We ran r2SCAN+rVV10 on r2SCAN geometries on Mo_i in amorphous Y2Si2O7 (q = 0 e, averaged over the simulation cells) (remark: not checked against measurements; a learned potential made the glass; a lower path may be missing) and found that its effective migration barrier over 10 Å, measured from the lowest site is 3.01 eV.

We ran DD-PBE0 on r2SCAN geometries on Mn_i in amorphous Al2O3 (q = 0 e, averaged over the simulation cells) (remark: not checked against measurements; a learned potential made the glass; charge or spin leaves the guest in some cells; an electronic state is unsure; a lower path may be missing) and found that its effective migration barrier over 10 Å, measured from the lowest site is 2.86 eV.

We ran r2SCAN on an extra Sc atom in organosilicate glass (SiCOH) with two methyl groups to three Si (charge +1, mean over cells) (remark: not checked against measurements; the glass is a bond-switching model; charge or spin leaves the guest in some cells; an electronic state is unsure; a saddle is unconfirmed; a lower path may be missing) and found that its effective migration barrier over 10 Å, measured from the lowest site is 4.12 eV.

We ran DD-PBE0 on r2SCAN geometries on Al_i in amorphous Ta2O5 (q = +3 e, averaged over the simulation cells) (remark: not checked against measurements; a learned potential made the glass) and found that its effective migration barrier over 10 Å, measured from the lowest site is 2.47 eV.

When an extra Rh atom in amorphous GeO2 (charge +1, mean over cells) is calculated with r2SCAN+rVV10 on r2SCAN geometries (remark: not checked against measurements; a learned potential made the glass), the effective migration barrier over 10 Å, measured from the lowest site is 1.44 eV.

When Mg_i in amorphous SnO2 (q = +2 e, averaged over the simulation cells) is calculated with HSE06 on r2SCAN geometries (remark: not checked against measurements; a learned potential made the glass), the effective migration barrier over 10 Å, measured from the lowest site is 2.74 eV.

When an extra Ti atom in amorphous Al2O3 (charge 0, mean over cells) is calculated with HSE06 on r2SCAN geometries (remark: not checked against measurements; a learned potential made the glass; a lower path may be missing; charge or spin leaves the guest in some cells), the effective migration barrier over 10 Å, measured from the lowest site is 2.95 eV.

We ran PBEsol on r2SCAN geometries on an extra W atom in organosilicate glass (SiCOH) with one methyl group to three Si (q = +1 e, averaged over the simulation cells) (remark: not checked against measurements; the glass is a bond-switching model; charge or spin leaves the guest in some cells; an electronic state is unsure; a lower path may be missing; a saddle is unconfirmed) and found that its effective migration barrier over 10 Å, measured from the lowest site is 3.13 eV.

When Al_i in amorphous As2Se3 (q = +1 e, averaged over the simulation cells) is calculated with HSE06 on r2SCAN geometries (remark: the same calculation in r2SCAN missed its lab check; a learned potential made the glass; the guest binds to a flaw of the glass in some cells), the effective migration barrier over 10 Å, measured from the lowest site is 1.89 eV.

When an extra Ti atom in amorphous SiOₓ with x = 1.5 (charge +1, mean over cells) is calculated with HSE06 on r2SCAN geometries (remark: not checked against measurements; the glass is a bond-switching model; charge or spin leaves the guest in some cells; an electronic state is unsure), the effective migration barrier over 10 Å, measured from the lowest site is 1.42 eV.

When interstitially incorporated Y in H-containing amorphous SiOCN (11% H) (q = +1 e, averaged over the simulation cells) is calculated with PBEsol on r2SCAN geometries (remark: not checked against measurements; the glass is a bond-switching model; an electronic state is unsure; a lower path may be missing), the effective migration barrier over 10 Å, measured from the lowest site is 3.34 eV.

When an extra Zn atom in amorphous ZrSiO4 (charge +2, mean over cells) is calculated with HSE06 on r2SCAN geometries (remark: not checked against measurements; a learned potential made the glass), the effective migration barrier over 10 Å, measured from the lowest site is 1.81 eV.